{"compound": "orthorhombic ordered W0.25Mo1.75N", "space_group": "Pmm2", "system": "neutral missing Mo atom (site 6 of 7), 24-atom cell", "method": "r2SCAN meta-GGA", "average outward relaxation of the first-neighbor shell around the defect [Å]": 0.015, "maximum host-atom displacement Δr_max [Å]": 0.270}
{"compound": "tetragonal SnZnAu2Sr", "space_group": "I-4m2", "system": "neutral Sn on the Au site, 25-atom cell", "method": "r2SCAN meta-GGA", "average outward relaxation of the first-neighbor shell around the defect [Å]": 0.058, "maximum host-atom displacement Δr_max [Å]": 0.120}